{"compound": "4H-SiC", "space_group": "P63mc, No. 186", "system": "Ti–P complex (Ti_{Si}–P_{Si}), 4H polytype, charge 0, spin 1/2, on the quasi-cubic site of Si and the quasi-cubic site of Si, about C1 symmetry, nucleus: C with 3 Si at 1.84 to 1.85 Å and 1 Ti at 2.11 Å, 2.11 Å from the atom with the most spin", "method": "r2SCAN on HSE06 geometries", "net spin on the atom (in its Voronoi cell) [electrons]": 0.015}
{"compound": "monoclinic HfO2", "space_group": "P21/c", "system": "Ti on Hf's site next to interstitial Li, charge 0, spin 1/2, about C1 symmetry, nucleus: Hf with 7 O at 2.06 to 2.26 Å, 3.39 Å from the atom with the most spin", "method": "r2SCAN on HSE06 geometries", "net spin on the atom (in its Voronoi cell) [electrons]": 0.004}
{"compound": "cubic GaAs", "system": "H–As complex (H_{i}–As_{Ga}), charge 0, spin 1/2, about C3v symmetry, nucleus: Ga with 4 As at 2.45 to 2.46 Å, 6.05 Å from the atom with the most spin, mean of 6 alike", "method": "DD-PBE0 on HSE06 geometries", "remark": "this charge is never the stable one", "net spin on the atom (in its Voronoi cell) [electrons]": 0.006}
{"compound": "monoclinic ZrO2", "space_group": "P21/c", "system": "N on O's site next to N on O's site, charge -1, spin 1/2, on the O site with 4 Zr at a mean 2.21 Å and the O site with 4 Zr at a mean 2.21 Å, about Ci symmetry, nucleus: Zr with 5 O at 2.07 to 2.30 Å and 2 N at 2.12 to 2.26 Å, 2.12 Å from the atom with the most spin, mean of 2 alike", "method": "r2SCAN on HSE06 geometries", "remark": "this charge is never the stable one", "net spin on the atom (in its Voronoi cell) [electrons]": 0.002}